Relaxed structures from a DFT study of a neutral O atom on P's site in H-covered GaP(001)-2×2

They can include metastable forms and reference structures, such as a clean host or a free molecule. Learned potentials proposed many of the starting structures, and made any amorphous part.

A slab (Ga56H16OP63, net moment 1 μB), relaxed in r2SCAN+rVV10 with the first 28 atoms held:
136
Lattice="10.8736 0 0 0 10.8736 0 0 0 32.5" pbc="T T F"
H 0.59 0.59 6
H 6.027 0.59 6
H 2.128 2.128 6
H 7.565 2.128 6
H 4.846 4.846 6
H 10.283 4.846 6
H 0.59 6.027 6
H 6.027 6.027 6
H 2.128 7.565 6
H 7.565 7.565 6
H 4.846 10.283 6
H 10.283 10.283 6
P 1.359 1.359 6.929
P 6.796 1.359 6.929
P 4.078 4.078 6.929
P 9.514 4.078 6.929
P 1.359 6.796 6.929
P 6.796 6.796 6.929
P 4.078 9.514 6.929
P 9.514 9.514 6.929
Ga 2.718 0 8.288
Ga 8.155 0 8.288
Ga 0 2.718 8.288
Ga 5.437 2.718 8.288
Ga 2.718 5.437 8.288
Ga 8.155 5.437 8.288
Ga 0 8.155 8.288
Ga 5.437 8.155 8.288
P 9.505 1.393 9.638
P 1.393 4.073 9.643
P 6.831 4.067 9.641
P 4.068 6.83 9.639
P 1.395 9.504 9.64
P 6.825 9.505 9.643
P 4.072 1.392 9.663
P 9.508 6.827 9.662
Ga 0.027 0.028 10.96
Ga 5.462 0.003 10.999
Ga 2.78 2.804 11.041
Ga 8.215 2.773 11.028
Ga 0.053 5.467 10.998
Ga 5.466 5.462 10.963
Ga 2.775 8.214 11.029
Ga 8.184 8.207 11.04
P 1.398 1.394 12.317
P 6.829 1.389 12.34
P 9.57 4.129 12.374
P 4.13 4.177 12.398
P 1.439 6.83 12.38
P 6.781 6.827 12.363
P 4.129 9.519 12.414
P 9.563 9.56 12.352
Ga 2.747 0.048 13.69
Ga 8.181 0.018 13.696
Ga 0.077 2.762 13.695
Ga 5.478 2.763 13.691
Ga 8.181 5.489 13.691
Ga 0.045 8.197 13.691
Ga 2.883 5.605 13.82
Ga 5.366 8.06 13.82
P 4.107 1.411 15.041
P 9.572 1.384 15.038
P 1.462 4.142 15.039
P 6.793 4.163 15.038
O 4.119 6.84 15.03
P 9.545 6.848 15.042
P 1.439 9.517 15.038
P 6.814 9.494 15.039
Ga 2.894 8.063 16.216
Ga 8.186 2.774 16.349
Ga 5.366 5.592 16.296
Ga 0.066 0.014 16.413
Ga 5.482 0.029 16.35
Ga 2.764 2.764 16.428
Ga 0.049 5.469 16.351
Ga 8.198 8.197 16.429
P 1.458 6.828 17.634
P 4.128 9.495 17.637
P 6.842 1.396 17.679
P 9.56 4.113 17.684
P 4.125 4.162 17.745
P 6.798 6.833 17.743
P 1.407 1.39 17.781
P 9.567 9.551 17.786
Ga 8.172 0.079 19.088
Ga 5.518 2.742 19.057
Ga 0.006 2.783 19.089
Ga 8.215 5.44 19.059
Ga 2.731 5.512 19.087
Ga 0.115 8.149 19.054
Ga 5.447 8.224 19.087
Ga 2.806 10.843 19.052
P 4.185 1.331 20.41
P 6.896 4.06 20.43
P 1.352 4.166 20.432
P 9.626 6.772 20.411
P 1.469 9.488 20.43
P 6.791 9.605 20.432
P 9.505 1.452 20.455
P 4.067 6.89 20.452
Ga 0.057 0.026 21.632
Ga 2.767 2.745 21.618
Ga 5.489 5.467 21.636
Ga 8.212 8.191 21.619
Ga 5.493 0.032 21.939
Ga 0.051 5.463 21.939
Ga 8.191 2.766 21.952
Ga 2.759 8.199 21.955
P 1.413 1.39 22.921
P 4.126 4.102 22.917
P 6.854 6.831 22.917
P 9.567 9.544 22.921
P 6.842 1.394 23.382
P 9.563 4.115 23.383
P 1.403 6.828 23.381
P 4.129 9.554 23.381
Ga 2.703 0.253 24.506
Ga 0.117 2.534 24.497
Ga 5.266 2.817 24.505
Ga 2.983 5.4 24.494
Ga 8.139 5.691 24.504
Ga 5.557 7.974 24.494
Ga 10.704 8.254 24.506
Ga 8.423 10.84 24.498
P 2.04 3.478 25.618
P 6.211 4.746 25.615
P 7.478 8.917 25.618
P 0.775 10.182 25.619
P 10.08 0.877 25.922
P 3.609 1.911 25.931
P 4.642 6.315 25.914
P 9.046 7.348 25.931
H 1.702 3.816 26.949
H 6.542 4.415 26.95
H 7.14 9.254 26.949
H 1.108 9.849 26.953

A slab (Ga56H16OP63, net moment 1 μB), relaxed in r2SCAN+rVV10 with the first 28 atoms held:
136
Lattice="10.8736 0 0 0 10.8736 0 0 0 32.5" pbc="T T F"
H 0.59 0.59 6
H 6.027 0.59 6
H 2.128 2.128 6
H 7.565 2.128 6
H 4.846 4.846 6
H 10.283 4.846 6
H 0.59 6.027 6
H 6.027 6.027 6
H 2.128 7.565 6
H 7.565 7.565 6
H 4.846 10.283 6
H 10.283 10.283 6
P 1.359 1.359 6.929
P 6.796 1.359 6.929
P 4.078 4.078 6.929
P 9.514 4.078 6.929
P 1.359 6.796 6.929
P 6.796 6.796 6.929
P 4.078 9.514 6.929
P 9.514 9.514 6.929
Ga 2.718 0 8.288
Ga 8.155 0 8.288
Ga 0 2.718 8.288
Ga 5.437 2.718 8.288
Ga 2.718 5.437 8.288
Ga 8.155 5.437 8.288
Ga 0 8.155 8.288
Ga 5.437 8.155 8.288
P 9.507 1.391 9.639
P 1.395 4.073 9.644
P 6.84 4.058 9.644
P 4.073 6.825 9.64
P 1.39 9.507 9.633
P 6.825 9.504 9.643
P 4.07 1.405 9.662
P 9.494 6.829 9.661
Ga 0.027 0.027 10.965
Ga 5.47 0.023 10.983
Ga 8.223 2.765 11.04
Ga 0.032 5.459 10.982
Ga 5.475 5.452 10.964
Ga 2.771 8.217 11.013
Ga 2.789 2.818 11.055
Ga 8.169 8.198 11.055
P 1.405 1.398 12.317
P 1.405 6.837 12.335
P 6.836 1.38 12.351
P 9.577 4.121 12.385
P 4.149 4.187 12.425
P 6.769 6.808 12.39
P 4.121 9.553 12.37
P 9.56 9.552 12.351
Ga 2.753 0.052 13.688
Ga 0.102 2.763 13.709
Ga 5.499 2.756 13.72
Ga 8.186 5.468 13.72
Ga 0.041 8.188 13.689
Ga 8.179 10.864 13.709
Ga 2.862 5.661 13.772
Ga 5.303 8.079 13.775
O 3.836 7.115 14.703
P 9.612 1.342 15.042
P 1.519 4.142 15.048
P 6.813 9.434 15.048
P 1.432 9.523 15.025
P 4.137 1.38 15.053
P 6.867 4.088 15.078
P 9.575 6.817 15.053
Ga 2.892 8.064 16.156
Ga 2.815 2.738 16.446
Ga 8.251 2.708 16.375
Ga 0.083 5.433 16.366
Ga 8.222 8.146 16.447
Ga 0.091 10.861 16.43
Ga 5.517 10.867 16.365
Ga 5.513 5.443 16.451
P 1.532 6.776 17.621
P 4.178 9.421 17.625
P 6.896 1.334 17.702
P 9.621 4.058 17.707
P 1.461 1.343 17.79
P 4.193 4.053 17.825
P 6.906 6.763 17.823
P 9.613 9.496 17.795
Ga 8.225 0.016 19.111
Ga 5.579 2.644 19.119
Ga 0.068 2.728 19.111
Ga 8.311 5.377 19.121
Ga 2.795 5.455 19.098
Ga 0.181 8.093 19.054
Ga 5.502 8.159 19.099
Ga 2.861 10.775 19.053
P 4.239 1.235 20.446
P 9.721 6.716 20.448
P 1.526 9.429 20.442
P 9.562 1.393 20.473
P 6.963 3.992 20.461
P 1.417 4.11 20.451
P 4.125 6.83 20.471
P 6.846 9.539 20.451
Ga 2.829 2.678 21.634
Ga 8.277 8.128 21.634
Ga 0.115 10.84 21.648
Ga 5.55 5.405 21.655
Ga 8.255 2.701 21.981
Ga 0.13 5.402 21.974
Ga 2.818 8.138 21.973
Ga 5.553 10.826 21.973
P 1.472 1.328 22.94
P 4.189 4.036 22.935
P 6.92 6.767 22.935
P 9.628 9.483 22.941
P 6.904 1.325 23.406
P 9.631 4.051 23.406
P 1.474 6.768 23.411
P 4.188 9.482 23.412
Ga 2.763 0.189 24.526
Ga 0.18 2.47 24.521
Ga 5.329 2.751 24.523
Ga 3.051 5.334 24.518
Ga 8.204 5.626 24.523
Ga 5.622 7.904 24.518
Ga 10.766 8.192 24.526
Ga 8.485 10.776 24.522
P 2.105 3.414 25.64
P 6.28 4.676 25.634
P 7.542 8.851 25.64
P 0.836 10.119 25.641
P 10.141 0.815 25.946
P 4.712 6.244 25.938
P 3.673 1.846 25.951
P 9.11 7.283 25.951
H 1.768 3.751 26.972
H 6.615 4.341 26.967
H 7.204 9.187 26.972
H 1.17 9.785 26.974
